We ran PET-OMat-S (machine-learned potential) on neutral antisite Ga on the As sublattice (site 4 of 4) in monoclinic ordered Ga0.75Al0.25As (#4) (64-atom host supercell, chemical potentials taken from the elemental phases) and found that its energy of formation is 1.25 eV.
We ran PBEsol+SOC on As substituting for C in RbAgC2 (P4/mmm) (1 in 16) and found that its net μ_spin per cell is 0.999 μB, its maximum local spin moment is 0.280 μB and its magnitude of the largest atomic orbital magnetic moment is 0.016 μB.
When the (100) surface of KNa2VO4 (I-42m) (14.3 Å film) is calculated with hybrid DFT (HSE06), the theoretical energy gap is 5.02 eV.
We ran rVV10 on a two-dimensional structure of rhombohedral BiSb2Te4 (#166) (number of layers: 1) and found that its E_vac − EF is 4.44 eV.
When tetragonal Ba2ScSnO6 (barium scandium tin oxide) (#123) is calculated with DFT (r2SCAN), the mean atomic volume is 14.4 Å³/atom.
When a (100) slab of tetragonal intermetallic InBi (#87) (12.0 Å thick) is calculated with DFT (LDA), the density of states N(E) averaged over approximately EF ± 0.2 eV is 0.562 states/eV per atom.
When Bi substituting for Si (next to 2 Co, 2 Ni and 1 Si) in tetragonal Hf2CoNi3Si4 (hafnium cobalt nickel silicide) (#115) (25% Bi doping) is calculated with hybrid DFT (HSE06), the density of states N(E) averaged over approximately EF ± 0.4 eV is 0.309 states/eV per atom, the spin polarisation in the vicinity of the Fermi level is -10.56 %, the net μ_spin per cell is 1.571 μB and the maximum local spin moment is 1.605 μB.
We ran DFT (r2SCAN) on Fe substituting for Ru (next to 7 Ru and 6 Si) in orthorhombic Ru5Si3 (ruthenium silicide) (#55) (1-in-20 replacement) and found that its density of states N(E) averaged over approximately EF ± 0.4 eV is 0.617 states/eV per atom, its spin polarisation in the vicinity of the Fermi level is -1.90 %, its net μ_spin per cell is 3.251 μB and its maximum local spin moment is 2.863 μB.
We ran OFR2 on In substituting for Sn in zeta′-Au5Sn (1-in-4 replacement) (remark: doubtful: it includes the strain energy of another functional's geometry) and found that its energy of substitution is -0.38 eV.
When a (10-10) film of Pt (about 10 Å thick) is calculated with DFT (PBEsol), the density of states N(E) averaged over approximately EF ± 0.2 eV is 1.316 states/eV per atom.
We ran DFT (r2SCAN) on a neutral missing Cl atom (next to 1 Cu and 1 Pd) in tetragonal Cs2PdCuCl6 (cesium palladium copper chloride) (#139) (30 atoms per supercell) and found that its average outward breathing displacement of the defect's nearest neighbours is 0.153 Å and its largest displacement magnitude among host-lattice atoms is 0.214 Å.
We ran PET-MAD-S 1.6 (machine-learned potential) on a (0001) slab of rhombohedral intermetallic Ag3Ga2 (#148) (10.7 Å thick) and found that its surface energy γ is 0.61 J m-2.